{"formula": "RbKHfTe3", "sg": "P21/m", "xc": "r²SCAN+rVV10", "formation energy [eV/atom]": -1.17}